First-principles data

low-k OSG Si-C scission by 2 HF (aqueous, cluster model Si(OH)F$_2$-CH$_3$), microsolvated by 3 additional H2O, c(preassociated etchant) = 1 mol/L, associative path
functional: ωB97M-V/C-PCM//B3LYP-D4
remark: this method missed its lab check
complexation free energy at 25 °C (reactant complex minus separated reactants): 35.4 kJ mol⁻¹
ΔG(INT) vs. separated reactants (adduct, 25 °C): 58.7 kJ mol⁻¹
TS2 free energy relative to the reactants at infinite separation (Si-C breaking, transfer of 3 H, T = 25 °C): 146.8 kJ mol⁻¹
Gibbs free energy change from the separated reactants to the product complex at 25 °C: -80.3 kJ mol⁻¹

Si–N bond scission by NH$_4$⁺/HF$_2$⁻ in water for the Si(NHSiH$_3$)(OH)$_2$-NHSiH$_3$ cluster model of silicon nitride, microsolvated by 3 additional H2O, c(preassociated etchant) = 1 mol/L, associative path
functional: LC-ωPBE-D3(BJ)/SMD//B3LYP-D4
remark: this method missed its lab check
complexation free energy at 25 °C (reactant complex minus separated reactants): 20.4 kJ mol⁻¹
ΔG‡(TS1) vs. separated reactants (Si–F formation, 25 °C): 52.3 kJ mol⁻¹
Gibbs free energy of the first intermediate (adduct) relative to the separated reactants at 25 °C: 37.4 kJ mol⁻¹
Gibbs energy ΔG of transition state 2 (transfer of hydrogen) relative to the infinitely separated reactants at 25 °C: 45.4 kJ mol⁻¹
relative free energy at 25 °C of the adduct formed as the second intermediate, with the sum of the isolated reactants set to zero: 0.6 kJ mol⁻¹
free energy at 25 °C of the third activated complex (cleavage of the Si-N bond) with the separated reactants taken as zero: 14.0 kJ mol⁻¹

aqueous Ga-O scission with HF$_2$⁻ as the etching species (GaCl$_2$(H$_2$O)-OGa(OH)$_2$(H$_2$O) cluster for Ga$_2$O$_3$), with 3 extra explicit water molecules and 1 M etchant, route where the new group first attaches to the metal
functional: LC-ωPBE-D3(BJ)/SMD//B3LYP-D4
remark: this method missed its lab check; includes the metal's uptake of water; the metal may hold too few waters; forms with a further bridge, which can be much lower, were left out
complexation free energy at 25 °C (reactant complex minus separated reactants): -1.5 kJ mol⁻¹
ΔG‡(TS1) vs. separated reactants (Ga–F formation, 25 °C): 24.5 kJ mol⁻¹
G(first intermediate) − G(separated reactants) at 25 °C (intermediate with the bond intact and a new non-water group on the metal): -5.0 kJ mol⁻¹
free energy of the Ga–F bond-forming/H-transfer transition state TS2 at 25 °C relative to the reactants at infinite separation: 7.1 kJ mol⁻¹
ΔG of the second intermediate vs. separated reactants (bond intact, new ligand other than H2O on the metal, 25 °C): -11.4 kJ mol⁻¹
free energy at 25 °C of the third activated complex (cleavage of the Ga-O bond) with the separated reactants taken as zero: 19.1 kJ mol⁻¹

aqueous Si-O scission with OH⁻ as the etching species (Si(OH)$_2$F-OSiH$_3$ cluster for SiO$_2$), extra explicit waters: 6, etchant: 1 M, mechanism: associative
functional: ωB97M-V/SMD//B3LYP-D4
remark: this method missed its lab check
complexation free energy at 25 °C (reactant complex minus separated reactants): -33.6 kJ mol⁻¹
ΔG‡(TS1) vs. separated reactants (Si–O formation, 25 °C): 12.2 kJ mol⁻¹
Gibbs free energy of the first intermediate (adduct) relative to the separated reactants at 25 °C: 11.3 kJ mol⁻¹
relative free energy at 25 °C of the adduct formed as the second intermediate, with the sum of the isolated reactants set to zero: 25.2 kJ mol⁻¹
Gibbs free energy of the third intermediate (adduct) relative to the separated reactants at 25 °C: -33.4 kJ mol⁻¹
G$_{rel}$ of the 4th TS (Si–O bond-breaking step, 25 °C, separated reactants as reference): 5.9 kJ mol⁻¹

aqueous oxidation of the Si-Ge bond of Si(OH)-Ge at a corner of a ten-atom cage cut from silicon and capped with H, as on a (111) face, with Si elsewhere (a cluster model of SiGe) by peracetic acid, with 3 extra water molecules treated explicitly, 1 mol L⁻¹ etchant, oxidation via a multistep mechanism
functional: PBE0-D3(BJ)/SMD//B3LYP-D4
remark: this method missed its lab check
complexation free energy at 25 °C (reactant complex minus separated reactants): 12.2 kJ mol⁻¹
Gibbs free energy of the first transition state (Si-O bond formation and H transfer) relative to the separated reactants at 25 °C: 71.6 kJ mol⁻¹
ΔG(INT) vs. separated reactants (adduct, 25 °C): 67.7 kJ mol⁻¹
ΔG‡ of TS2 measured from the separated reactants at 25 °C (Ge–O formation with Si–Ge and O–O scission): 80.4 kJ mol⁻¹
Gibbs free energy change from the separated reactants to the product complex at 25 °C: -401.5 kJ mol⁻¹

Si–O scission in SiF$_3$–OAl(OH)$_3$⁻ by HF$_2$⁻ in aqueous solution (cluster model for Al-bearing silicate), extra explicit waters: 3, etchant: 1 M, mechanism: associative
functional: r2SCAN-D4/SMD//B3LYP-D4
remark: this method missed its lab check; continuum solvation is poor at so high a charge; includes the metal's uptake of water; the metal may hold too few waters; forms with a further bridge, which can be much lower, were left out
complexation free energy at 25 °C (reactant complex minus separated reactants): 9.8 kJ mol⁻¹
ΔG‡(TS1) vs. separated reactants (Si–F formation, 25 °C): 23.6 kJ mol⁻¹
Gibbs free energy of the first intermediate (adduct) relative to the separated reactants at 25 °C: -7.3 kJ mol⁻¹
free energy of the Si–O bond-forming/H-transfer transition state TS2 at 25 °C relative to the reactants at infinite separation: 16.2 kJ mol⁻¹
relative free energy at 25 °C of the adduct formed as the second intermediate, with the sum of the isolated reactants set to zero: -9.8 kJ mol⁻¹
ΔG‡ for H transfer via TS3 measured from the separated reactants at 25 °C: -4.7 kJ mol⁻¹

the aqueous oxidation of the Ge-Ge bond of GeH(OH)2-GeH3 (a cluster model of germanium) by H2O2 with NH3, 3 further explicit waters, etchant at 1 mol/L, its parts already together, multistep oxidation
functional: r2SCAN-D4/SMD//B3LYP-D4
remark: this method missed its lab check
complexation free energy at 25 °C (reactant complex minus separated reactants): 14.6 kJ mol⁻¹
ΔG(INT) vs. separated reactants (adduct, 25 °C): 30.5 kJ mol⁻¹
Gibbs free energy of TS2 (Ge–O formation, Ge–Ge and O–O cleavage, H transfer) relative to the separated reactants at 25 °C: 55.4 kJ mol⁻¹
Gibbs free energy change from the separated reactants to the product complex at 25 °C: -348.3 kJ mol⁻¹

Si–Ge bond oxidation reaction between SiH$_3$-GeH$_3$ (cluster representation of SiGe) and the aqueous H$_2$O$_2$/HCl system, +3 explicit H2O, [preassociated etchant] = 1 M, one-step oxidation
functional: ωB97M-V/SMD//B3LYP-D4
remark: this method missed its lab check
complexation free energy at 25 °C (reactant complex minus separated reactants): 29.9 kJ mol⁻¹
TS free energy vs. isolated reactants (Si-O and Ge-O made, Si-Ge and O-O broken, with 2 H transfers) at 25 °C: 131.1 kJ mol⁻¹
Gibbs free energy change from the separated reactants to the product complex at 25 °C: -412.2 kJ mol⁻¹

Si–Ge bond oxidation reaction between SiH$_2$(OH)-GeH$_3$ (cluster representation of SiGe) and the aqueous H$_2$O$_2$/HF system, microsolvated by 3 additional waters, 1 M etchant with its components preassociated, oxidation via a stepwise route
functional: r2SCAN-D4/SMD//B3LYP-D4
remark: this method missed its lab check
complexation free energy at 25 °C (reactant complex minus separated reactants): 12.6 kJ mol⁻¹
G$_{rel}$ of the 1st TS (Si–O formation with 5-fold H transfer, 25 °C, separated reactants as reference): 51.1 kJ mol⁻¹
ΔG(INT) vs. separated reactants (adduct, 25 °C): 31.7 kJ mol⁻¹
Gibbs energy of the second transition state relative to the separated reactants, Ge-O forms, Si-Ge breaks, O-O breaks and 3 H transfers, 25 °C: 50.7 kJ mol⁻¹
Gibbs free energy change from the separated reactants to the product complex at 25 °C: -446.1 kJ mol⁻¹

aqueous cleavage of the Si-H bond of Si(CH3)3-H (a cluster model of hydrogen-rich SiC or SiCO) by HF, explicit solvation by 3 extra waters, 1 molar etchant, direct channel, not via an adduct
functional: ωB97M-V/C-PCM//B3LYP-D4
remark: this method missed its lab check
complexation free energy at 25 °C (reactant complex minus separated reactants): 33.3 kJ mol⁻¹
Gibbs free energy of activation for Si–F bond formation, Si–H bond cleavage and 4 H transfers at 25 °C relative to the separated reactants: 141.9 kJ mol⁻¹
Gibbs free energy change from the separated reactants to the product complex at 25 °C: -72.2 kJ mol⁻¹

the aqueous cleavage of the B-O bond of B(OH)2-OSi(OH)3 (a cluster model of borosilicate glass) by F⁻, 2 further explicit waters, etchant at 1 mol/L, associative path
functional: LC-ωPBE-D3(BJ)/SMD//B3LYP-D4
remark: this method missed its lab check
complexation free energy at 25 °C (reactant complex minus separated reactants): -5.1 kJ mol⁻¹
ΔG‡(TS1) vs. separated reactants (B–F formation, 25 °C): 24.7 kJ mol⁻¹
ΔG(INT) vs. separated reactants (adduct, 25 °C): -8.5 kJ mol⁻¹
free energy of the second transition state (B–O bond breaking) relative to the isolated reactants at 25 °C: 69.1 kJ mol⁻¹
Gibbs free energy change from the separated reactants to the product complex at 25 °C: -4.7 kJ mol⁻¹

Cd–Te bond cleavage in Cd(OH)(H$_2$O)$_2$-TeH (a cluster model of CdTe) by HCl in aqueous solution, route starting with metal binding of the new group, in 1 M pre-associated etchant with 3 extra explicit solvent waters
functional: ωB97M-V/C-PCM//B3LYP-D4
remark: this method missed its lab check; a structure keeps a stray imaginary mode; includes the metal's uptake of water; the metal may hold too few waters
complexation free energy at 25 °C (reactant complex minus separated reactants): -91.6 kJ mol⁻¹
ΔG‡(TS1) vs. separated reactants (Cd–Cl formation, 25 °C): -84.2 kJ mol⁻¹
ΔG(INT) relative to isolated reactants (bond unbroken, new metal-bound group other than H₂O, T = 25 °C): -101.1 kJ mol⁻¹
free energy of the second transition state (Cd–Te bond breaking) relative to the isolated reactants at 25 °C: -39.3 kJ mol⁻¹
Gibbs free energy change from the separated reactants to the product complex at 25 °C: -60.6 kJ mol⁻¹